First-principles data

* tetragonal BaCuS₂ (P4/nmm, no. 129): r²SCAN reflectance at a wavelength of 450 nm 16 %, reflectance at a wavelength of 550 nm 10 %, reflectance at a wavelength of 633 nm 16 %, reflectance at a wavelength of 650 nm 17 %
* orthorhombic Y₂NiRu (Amm2, no. 38): r²SCAN reflectance at a wavelength of 450 nm 55 %, reflectance at a wavelength of 550 nm 57 %, reflectance at a wavelength of 633 nm 56 %, reflectance at a wavelength of 650 nm 56 %
* hexagonal SrCaGa₂Si₂ (P6₃/mmc, no. 194): r²SCAN reflectance at a wavelength of 450 nm 43 %, reflectance at a wavelength of 550 nm 44 %, reflectance at a wavelength of 633 nm 41 %, reflectance at a wavelength of 650 nm 40 %
* orthorhombic ThAs₂ (thorium diarsenide) (Pnma, no. 62): r²SCAN reflectance at a wavelength of 450 nm 52 %, reflectance at a wavelength of 550 nm 53 %, reflectance at a wavelength of 633 nm 49 %, reflectance at a wavelength of 650 nm 49 %
* PdAuAl4 (P4/mmm): r²SCAN reflectance at a wavelength of 450 nm 18 %, reflectance at a wavelength of 550 nm 79 %, reflectance at a wavelength of 633 nm 89 %, reflectance at a wavelength of 650 nm 90 %
* tetragonal HoNi₂Ge₂ (I4/mmm, no. 139): r²SCAN reflectance at a wavelength of 450 nm 40 %, reflectance at a wavelength of 550 nm 38 %, reflectance at a wavelength of 633 nm 42 %, reflectance at a wavelength of 650 nm 45 %
* V3Au2 (I4/mmm): r²SCAN reflectance at a wavelength of 450 nm 60 %, reflectance at a wavelength of 550 nm 61 %, reflectance at a wavelength of 633 nm 57 %, reflectance at a wavelength of 650 nm 57 %
* CaLa5Ga6 (Cmmm): r²SCAN reflectance at a wavelength of 450 nm 63 %, reflectance at a wavelength of 550 nm 67 %, reflectance at a wavelength of 633 nm 64 %, reflectance at a wavelength of 650 nm 63 %
* In5Sn2Bi5 (C2/m): r²SCAN+rVV10 reflectance at a wavelength of 450 nm 77 %, reflectance at a wavelength of 550 nm 78 %, reflectance at a wavelength of 633 nm 80 %, reflectance at a wavelength of 650 nm 80 %
* CsCl-type LaZn (Pm-3m): r²SCAN reflectance at a wavelength of 450 nm 66 %, reflectance at a wavelength of 550 nm 63 %, reflectance at a wavelength of 633 nm 58 %, reflectance at a wavelength of 650 nm 58 %
* VW2Mo5 (I4/mmm): r²SCAN reflectance at a wavelength of 450 nm 56 %, reflectance at a wavelength of 550 nm 57 %, reflectance at a wavelength of 633 nm 60 %, reflectance at a wavelength of 650 nm 61 %
* monoclinic Sr₂Ir₂Ge₂B (C2/m, no. 12): r²SCAN reflectance at a wavelength of 450 nm 39 %, reflectance at a wavelength of 550 nm 39 %, reflectance at a wavelength of 633 nm 38 %, reflectance at a wavelength of 650 nm 39 %